r2SCAN+rVV10 gives Ba1 Bi17 Mg18 Na17 Rh1 (Cm) (remark: the magnetic order is undecided) a max. atomic moment of 0.06 Bohr magnetons, a saturation magnetization of 0.01 T and a modulus of the electron spin polarization P(EF) of 93 %.